DFT results

Within hybrid DFT (HSE06), Sn2Pm2O7 (Fd-3m, no. 227) (remark: 4f levels left out) is found to have a theoretical least direct gap of 4.55 eV and a theoretical band gap with spin-orbit coupling of 4.54 eV.
The (102) surface of Re3Ni2Ir (Pmma) (no spin) was studied in DFT (r2SCAN), where its surface energy equals 3.1 J/m2.
BeZnMg2Te4 (Pm, no. 6) was studied in hybrid DFT (HSE06), where its theoretical band gap equals 1.7 eV.
Within r2SCAN+U, MoAg2O5 (P-1, no. 2) is found to have a formation energy of -1.0 eV/atom.
Ti3Nb2N6 (P-3m1) was studied in DFT (r2SCAN), where its density equals 6.30 g/cm³, its energy above competing phases equals 124 meV/atom, its cohesive energy equals 6.54 eV/atom and its states at Fermi level equals 0.24 per eV per atom.
CaSi4O9 (P21/c, no. 14) was studied in hybrid DFT (HSE06), where its theoretical band gap equals 6.5 eV.
Within DFT (r2SCAN), the (0001) surface of MnPd6Pb (R-3m) (remark: on (0001), with the saddle 0.29 eV below the gas) is found to have a barrier to splitting gaseous H2S in r2SCAN of 0.00 eV.
Within r2SCAN+D4, Ge29Se27 (2 0 1) (Cm, no. 8) is found to have a surface energy of 0.2 J/m2.
Bi4Ni3U3 (I-43d, no. 220) was studied in DFT (r2SCAN), where its volume equals 22 Å³/atom.
AlZn2Cd2LiS6 (P1, no. 1) was studied in r2SCAN+rVV10, where its density equals 3.77 g/cm³, its energy above competing phases equals 21 meV/atom and its cohesive energy equals 3.53 eV/atom.
Within DFT (r2SCAN), ordered Tl4Al2SiTe1.5Se5.5 (P1, no. 1) is found to have a volume of 31 Å³/atom.
Within hybrid DFT (HSE06), CdSrB2O5 (C2/c, no. 15) is found to have a theoretical band gap of 5.1 eV.
Within DFT (r2SCAN), W2TiO6 (Pbcn, no. 60) is found to have a formation energy of -2.4 eV/atom.
RhCoGe2 (Pmn21, no. 31) was studied in DFT (r2SCAN), where its formation energy equals -0.3 eV/atom.
Within the study of a defect in HSE06 (with r2SCAN's lattice and size correction), H in an interstitial position in cubic AlSb is found to have a defect's donor level by HSE06, below the conduction-band bottom of 1.00 eV, a defect's acceptor level by HSE06, above the valence-band top of 0.77 eV, a defect's deepest level by HSE06, from the nearer band edge of 0.77 eV and a formation energy of interstitial H⁺ at the valence-band top, from H2 gas, by HSE06 of 1.24 eV.
Within G0W0@r2SCAN, CaSi2O5 (Pnma) is found to have a theoretical band gap by G0W0 of 7.96 eV.
H in an interstitial position in MAX-phase GaTi2C was studied in DFT (r2SCAN) (remark: in a cell of 24 atoms), where its binding energy of one added H atom equals 0.05 eV and its volume that one added H atom takes up equals 1.9 Å³.
CaV2O6 (R-3) was studied in DFT (r2SCAN), where its net magnetic moment equals 0.0 μB/atom.
CdLi2SiTe4 (C2/m, no. 12) was studied in HSE06+D3, where its volume equals 26 Å³/atom.
Within r2SCAN+rVV10, In4Na2K3I9 (Immm, no. 71) is found to have a density of 4.29 g/cm³, an energy above competing phases of 28 meV/atom and a cohesive energy of 2.69 eV/atom.
pseudobrookite TiGa2O5 (0 1 1) was studied in DFT (r2SCAN) (remark: may be polar), where its surface energy equals 1.4 J/m2.
NbZrGe (1 1 1) (P4/nmm, no. 129) was studied in DFT (r2SCAN), where its work function equals 4.2 eV.
CrVB8 (Pmmm, no. 47) was studied in DFT (r2SCAN), where its volume equals 8 Å³/atom.
Within r2SCAN+U, for its lowest face, Mo5O12 (Ia-3d) is found to have a surface energy of 0.79 J/m² and an ionisation energy of the face of 6.40 eV.
Within r2SCAN+rVV10, Y3HO3ClF (P-3m1) is found to have a shear modulus of 34 GPa and a Young's modulus of 84 GPa.
Within DFT (r2SCAN), Ru4Sr3O12 (I4/mmm, no. 139) is found to have a volume of 12 Å³/atom.
Within DFT (r2SCAN), Ti6Ba4O13N (Fmm2, no. 42) is found to have a surface energy of the lowest termination of the easiest face of 0.43 J/m² and a work function of the lowest termination of the easiest face of 0.79 eV.
Within DFT (r2SCAN), AlReMo2 (2 1 1) (Fm-3m, no. 225) is found to have a surface energy of 2.6 J/m2.
LiTe (P-421m, no. 113) was studied in a learned potential, on a structure that the potential relaxed and DFT didn't, where its volume by a learned potential, on a structure that it relaxed and DFT didn't equals 24.56 Å³ per atom, its formation energy by a learned potential, on a structure that it relaxed and DFT didn't equals -0.794 eV per atom and its energy above rivals by a learned potential, on a structure that it relaxed and DFT didn't equals 116 meV per atom.
Within DFT (r2SCAN), Au2Zr3N2 (10-17) (R-3m, no. 166) is found to have a surface energy of 1.2 J/m2.
Within DFT (r2SCAN), Ir2AlO6 (C2/m, no. 12) (remark: the magnetic order is undecided) is found to have a net magnetic moment of 0.0 μB/atom.
Within r2SCAN+U, NiZnSi2O6 (1 3 0) (C2/c, no. 15) is found to have a surface energy of 1.1 J/m2.